First-principles data

crystal	symmetry	case	functional	remark	result
Al2MnSi	P6_3/mmc, hexagonal	Fe-for-Al substitution (FeAl), 1 in 16	r²SCAN	doubtful	substitution energy 0.25 eV
GaZnMn2(110)	Fm-3m, cubic	8.3 Å film	HSE06	doubtful	spin polarisation near the Fermi level -22.57 %
Cu4PtIr3	C2/m, monoclinic	Au-for-Cu substitution (AuCu) (next to 6 Cu and 6 Ir), 1 in 16	r²SCAN	-	substitution energy 0.25 eV
Sn3InSe4(110)	P4/mmm, tetragonal	11.8 Å film	r²SCAN	-	mean distance to the nearest neighbour 2.743 Å; distance between the film's outermost nuclei 9.084 Å; shortest distance between two atoms 2.694 Å